Calculated properties

compound & case & method & remark & longitudinal bulk acoustic wave velocity along the c axis, open circuit [km s⁻¹] \\
\hline
wz-AlN with a cation-site Fe concentration of 25% & fully relaxed Al$_{36}$Fe$_{12}$N$_{48}$ supercell, one special quasi-random structure & r2SCAN meta-GGA & an electronic state is unsure & 9.80 \\
wurtzite ZnO with Ca on 50% of the cation sites & stress-free, one quasi-random Zn24Ca24O48 cell & r2SCAN+rVV10 & not checked against measurements & 5.90 \\
wz-GaN with a cation-site Cr concentration of 8.33% & fully relaxed Ga$_{44}$Cr$_4$N$_{48}$ supercell, one special quasi-random structure & HSE06 hybrid DFT & not checked against measurements & 7.89 \\